{"compound": "a shorted capacitor of tetragonal (P4mm) PbZr0.5Ti0.5O3 (001) between Au(001) electrodes", "system": "16 cation planes thick, ending in (Zr,Ti)O2 below and PbO above, ordered alloy, fcc Au strained to fit the film, abrupt single-domain model", "method": "RPBE on r²SCAN+rVV10 geometries", "remark": "not checked against measurements; sensitive to the k-mesh; such voltages were far off in lab checks, mostly with the wrong sign", "Vbi at D = 0 (top electron barrier minus bottom) [V]": 0.32}
{"compound": "amorphous Ga-Zn oxide (Ga:Zn = 1:2)", "system": "Zn atom (bonded to 4 O; 2.90 Å from the defect) at interstitial H (charge +1; as a hydroxyl; nearest metals Zn at 2.3 Å, Zn at 2.5 Å, Ga at 2.6 Å, Zn at 2.8 Å and Zn at 2.9 Å)", "method": "LAK on r²SCAN geometries", "remark": "such values missed their lab check; a learned potential made the glass", "⁶⁷Zn NQCC (C_Q) [MHz]": 25.1}
{"compound": "GaMe3 adsorbed on Ge(111), with one Cl on each top Ge atom", "system": "coverage 0.80 per nm², intact", "method": "r²SCAN+rVV10", "total Bader charge summed over the adsorbate atoms, net of nuclear charge [e]": 0.01, "vacuum-level change caused by the adsorbate [eV]": 0.02}
{"compound": "amorphous oxide of In and Ga in the atomic ratio 1:1", "system": "O atom (bonded to 3 In and 1 Ga; 3.33 Å from the defect) at an O vacancy with one H 3.2 Å away (charge -1; as H on metal; the missing O was bonded to 3 In and 1 Ga; the metals nearest to the vacant site are Ga at 1.7 Å, In at 1.8 Å, In at 2.5 Å, Ga at 3.6 Å and Ga at 3.7 Å)", "method": "LAK on r²SCAN geometries", "remark": "such values missed their lab check; a learned potential made the glass; metals trap two of the electrons, and in HSE06 such forms are almost never as stable as charge +1", "NQCC C_Q for ¹⁷O [MHz]": -1.30}
{"compound": "HfF4(-111)", "system": "reaction HfH3* + F* + H2(g) → HfH4* + HF(g) at a top Hf atom (originally bonded to 6 F), periodic surface cell, 1.78 nm² in area", "method": "ωB97M-V//r²SCAN+rVV10", "remark": "not checked against measurements", "reaction energy of the ligand uptake step [eV]": 2.18}
{"compound": "OH⁻-induced Si–Si cleavage of SiH2(SiH3)-SiH3 in water (cluster model for Si)", "system": "no explicit water beyond the model, etchant concentration 1 mol·L⁻¹, associative mechanism", "method": "PBE0-D3(BJ)/SMD//B3LYP-D4", "remark": "this method missed its lab check; with so few waters the separated reactants lie too high, so the etchant seems too reactive", "Gibbs free energy of the reactant complex relative to the separated reactants at 25 °C [kJ/mol]": 15.6, "free energy of the Si–O bond-forming transition state TS1 relative to the isolated reactants at 25 °C [kJ/mol]": 32.3, "Gibbs free energy at 25 °C of adduct intermediate Int1 referenced to the infinitely separated reactants [kJ/mol]": -21.5, "Gibbs free energy of the second intermediate (bond cleaved, new group on the central atom) relative to the separated reactants at 25 °C [kJ/mol]": -21.7, "free energy of the H-transfer transition state TS3 relative to the isolated reactants at 25 °C [kJ/mol]": -14.4, "Gibbs free energy of the product complex relative to the separated reactants at 25 °C [kJ/mol]": -73.9}
{"compound": "pristine AlN (10-10) facet", "system": "C atom (in C2H5; bonded to 2 H and C, and to Al of the surface) of reacted GaEt3 (split into C4H10Ga (on Al and N) and C2H5 (on Al)), θ = 1.08 nm⁻²", "method": "PBEsol ΔSCF on r²SCAN+rVV10 geometries", "remark": "its lab check passed, but had no case like this; other products may be lower", "C 1s BE (vs. E_vac of the adsorbate-free surface, one-point calibration to experiment) [eV]": 287.88}
{"compound": "silicon", "space_group": "Fd-3m", "system": "Al interstitial at the 90° Shockley partial dislocation, Burgers vector 1/6⟨112⟩, line along ⟨110⟩, glide plane (111), core structure: glide set, with the single-period reconstruction, one defect per 15.4 Å of line", "method": "HSE06 on r²SCAN geometries", "remark": "the same calculation in r2SCAN missed its lab check; the clean core has a lower form, which was corrected for", "defect–dislocation interaction energy, attraction counted as positive, Fermi energy 0.1 eV above the valence band edge [eV]": 0.89, "defect–dislocation interaction energy, attraction counted as positive, Fermi energy 0.98 eV above the valence band edge [eV]": 1.65}
{"compound": "monoclinic zirconia", "space_group": "P2_1/c", "system": "Sc–Y complex (Sc_{Zr}–Y_{Zr}), q = -1, S = 1/2, approximately C1 symmetry", "method": "r²SCAN on HSE06 geometries", "remark": "this charge is never the stable one", "total spin population on the O atoms [electrons]": 1.04, "total spin population on the Sc atoms [electrons]": -0.01, "total spin population on the Y atoms [electrons]": -0.01, "total spin population on the Zr atoms [electrons]": -0.03}
{"compound": "cubic BAs", "space_group": "F-43m", "system": "Si on As's site next to interstitial H, charge 0, atom: As with 4 B at 2.04 to 2.07 Å, 2.9 Å from the defect", "method": "r²SCAN ΔSCF", "remark": "such values missed their lab check; one k-point can split like atoms by about 0.3 eV", "As 3d core-level shift relative to the perfect crystal [eV]": 0.14, "initial-state contribution to the As 3d core-level shift relative to the perfect crystal [eV]": 0.12, "ΔEB(As 3d) due to final-state effects (vs. the pristine host) [eV]": 0.02}
{"compound": "amorphous oxide of Ga and Zn in the atomic ratio 1:5", "system": "Ga atom (bonded to 4 O at 1.81 to 1.94 Å), defect-free quenched configuration #4", "method": "r2SCAN", "remark": "such values missed their lab check; a learned potential made the glass", "C_Q (e²qQ/h) of ⁷¹Ga [MHz]": 20.9, "ηQ": 0.84}
{"compound": "α-cristobalite SiO2(101) surface with 4.9 single silanol groups per nm²", "system": "band of the antisymmetric N-C stretch of CH3 bonded to N (mixed with the rock of CH3 bonded to N; the lower in wavenumber of 2 such; one mode per cell) at the reacting site after the step O-H* + HfCp(NMe2)3 → O-Hf(C5H5)(NMe2)2* + HNMe2, computational cell 1.6 nm² in area", "method": "rev-vdW-DF2", "remark": "such values missed their lab check in r2SCAN+rVV10; the product may have lower forms", "wave number (harmonic) [1/cm]": 1108}
{"compound": "amorphous In-Zn oxide (In:Zn = 2:1)", "system": "In atom (bonded to 5 O; 3.69 Å from the defect) at interstitial H (charge -1; as a hydroxyl; nearest metals In at 2.4 Å, In at 2.6 Å, Zn at 2.7 Å, Zn at 2.7 Å and In at 2.8 Å)", "method": "r2SCAN", "remark": "not checked against measurements; a learned potential made the glass; it may ionize in a larger cell; metals trap two of the electrons, and in HSE06 such forms are almost never as stable as charge +1; without the cell's charged background, about 0.2 eV higher per unit of positive charge; with the core hole its sign may differ", "initial-state In 1s core-level binding energy shift relative to the In average in the defect-free film [eV]": -0.10, "ΔEB(In 1s, initial state) with respect to the same site in the defect-free cell [eV]": -0.01}
{"compound": "gas-phase oxygen transfer Rh(hfac)(CO)2 + N2O → RhO(hfac)(CO)2 + N2", "system": "hfac: hexafluoroacetylacetonate", "method": "PBE0-D3(BJ)//ωB97X-D3(BJ)", "remark": "the same calculation in ωB97M-V missed its lab check on activation energies; a far lower saddle may exist", "transition-state enthalpy relative to the separated reactants at 298 K for the triplet pathway [kJ/mol]": 230.7}
{"compound": "Rh(Me-amd)(CO)2 adsorbed on Rh(111) precovered with 10.2 H per nm²", "system": "1.57 nm² cell, Me-amd: N,N'-dimethylacetamidinate", "method": "RPBE//rev-vdW-DF2", "remark": "the same calculation in rev-vdW-DF2 missed its lab check on clean surfaces; a ligand is bound by another atom than usual", "adsorption energy (negative values indicate binding) [eV]": -0.61, "change in E_ads with respect to the pristine surface (positive = less strongly bound) [eV]": 0.36}
{"compound": "the gas-phase dissociation Hf(NMe2)(OMe)⁺ → Hf(OMe) + NMe2⁺ (rearranged)", "method": "ωB97M-V//ωB97X-D3(BJ)", "remark": "not checked against measurements", "fragmentation energy at 0 K [eV]": 3.55}
{"compound": "titanium trialuminide", "space_group": "I4/mmm", "system": "D0₂₂, [001] uniaxial-stress tension (transverse and shear stresses zero)", "method": "r2SCAN", "volumetric strain at a tensile strain of 1% [%]": 0.7, "volumetric strain at a tensile strain of 2.5% [%]": 1.8, "volumetric strain at a tensile strain of 5% [%]": 3.7, "volumetric strain at a tensile strain of 7.5% [%]": 5.7, "volumetric strain at a tensile strain of 10% [%]": 7.8, "volumetric strain at a tensile strain of 12.5% [%]": 9.9}
{"compound": "amorphous 3:1:1 indium-gallium-zinc oxide", "system": "In atom (neighbours O at 2.13, 2.13, 2.16, 2.20 and 2.31 Å; H at 2.02 Å; nearest metal Ga at 3.02 Å; 2.02 Å from the defect) at an O vacancy holding one H (charge -1; as H on metal; the missing O was bonded to 4 In; nearest metals In at 2.2 Å, In at 2.3 Å, In at 2.5 Å, In at 2.6 Å and Ga at 3.5 Å)", "method": "LAK on r²SCAN geometries", "remark": "such values missed their lab check, which had only other elements; a learned potential made the glass; it may ionize in a larger cell; metals trap two of the electrons, and in HSE06 such forms are almost never as stable as charge +1", "indium-115 quadrupolar coupling C_Q [MHz]": 153, "ηQ": 0.27}
{"compound": "a regular Ga-O bond near the interface of amorphous SiO2 on β-Ga2O3(-201)", "system": "0.0 Å into the β-Ga2O3 from interface 1, total charge 0, reaction: Ga-O + HCl → Ga-Cl + H-O", "method": "HISS", "remark": "one path at one site in one model; the bonds that change differ from those named; not checked against measurements", "activation barrier in the forward direction [eV]": 1.48, "back-reaction barrier, Eb,rev [eV]": 1.73, "reaction energy (negative = exothermic) [eV]": -0.24}
{"compound": "Co substituting for Si at the (211) twin boundary in C11b WSi2", "system": "substituting for Si 1.2 Å from the boundary plane, one solute atom per 0.85 nm²", "method": "r2SCAN", "remark": "not checked against measurements; may not be fully relaxed", "energy change on moving the solute from a substitutional site in bulk WSi2 to the segregation site [eV]": -0.59}
{"compound": "amorphous oxide of In and Ga in the atomic ratio 2:1", "system": "In atom (bonded to 5 O; 3.21 Å from the defect) at interstitial H (charge -1; as H on metal; nearest metals In at 1.9 Å, In at 1.9 Å, Ga at 2.3 Å, In at 3.2 Å and Ga at 3.3 Å)", "method": "LAK on r²SCAN geometries", "remark": "such values missed their lab check, which had only other elements; a learned potential made the glass; usually not the lowest form at this charge", "indium-115 quadrupolar coupling C_Q [MHz]": 198}
{"compound": "8-formula-unit PbTiO3 perovskite supercell with 2 Zr substituted for Ti", "system": "space group P4mm, single quasi-random configuration, relaxed stress-free cell", "method": "DD-PBE0 on r²SCAN+rVV10 geometries", "remark": "not checked against measurements; functionals give different forms of the perovskite cell", "computed band gap [eV]": 3.3}
{"compound": "amorphous oxide of In and Ga in the atomic ratio 1:5", "system": "Ga atom (bonded to 4 O at 1.83 to 1.88 Å) (the higher in coupling of 2 such), defect-free quenched configuration #6", "method": "HSE06 on r²SCAN geometries", "remark": "such values missed their lab check; a learned potential made the glass", "C_Q (e²qQ/h) of ⁷¹Ga [MHz]": 17.9}
{"compound": "IrF6(ads) → IrF5(ads) + F(ads) on Si-terminated IrSi(011), axes b < a < c, at an Cl precoverage of 7.6 nm⁻²", "system": "slab area 1.57 × 10⁻¹⁴ cm² per cell", "method": "RPBE//rev-vdW-DF2", "remark": "the barrier may be too high, as the path starts above the reactants' lowest state; the layer rearranges into a higher form than its reference, and a lower one may exist; the saddle is mainly another motion than the bond's breaking", "ETS − EIS, with the adsorbed reactant as initial state [eV]": 0.37}